Compound & Space group & Case & Method & Result \\
\hline
monoclinic CoNi₂PtSi₄ & #6 & uniaxial [100] strain of +2% & PBEsol & volume 12.5 Å³ per atom \\
monoclinic C₂H₆Zn & #14 & at 2 GPa & HSE06+D3 & theoretical band gap 5.36 eV \\
monoclinic Al₃GaInSb₅ & #8 & +0.8% (001) biaxial strain & r2SCAN & volume 30.7 Å³ per atom \\
cubic Te & #221 & at 1.5 GPa & rSCAN & density of states within about 0.2 eV of the Fermi level 0.522 states/eV per atom; mean Fermi velocity 16.65 10⁵ m/s \\
MgHg2ZnTe4 & R3m & R3m order with 10% unlike pairs & PET-MAD-S 1.6+D3(BJ) (machine-learned potential) & energy of formation -0.49 eV per atom \\
NaAuO2 & Cmcm & - & PBEsol & volume 15.0 Å³ per atom \\
orthorhombic Ba₂Nb₃O₉Sr & #65 & - & PBEsol & density 6.526 g/cm³; mean distance to the nearest neighbour 2.191 Å; lattice constant a 5.742 Å; lattice constant b 17.21 Å; lattice constant c 4.043 Å; mean distance from the Nb site to its 6 nearest neighbours 2.027 Å \\
trigonal NbRu₄Ta & #164 & - & r2SCAN & volume 15.3 Å³ per atom \\